Computed values

Q: What does HSE give for TaAlSi (Fdd2, no. 43)?
A: The θD from the mean sound velocity is 468.3 K.

Task: estimate the rVV10 result for Sb₂Se₃ (P1̄, no. 2).
Answer: theoretical min. direct gap 1.176 eV
As measured, Sb2Se3 (Pnma) has a smallest direct gap of 1.22 eV.

Q: What does rVV10 give for C₅As₄ (R3c, no. 161)?
A: The mean atomic volume is 21.7 Å3/atom.

Q: What does SG4 give for InGa₃Sb₂As₂ (Pm, no. 6)?
A: The highest phonon frequency at q = 0 for the cell used in the calculation is 245.7 cm^-1 and the E_mix (ref. InGa₃Sb₄ and InGa₃As₄, both Pm) is 23.76 meV atom⁻¹.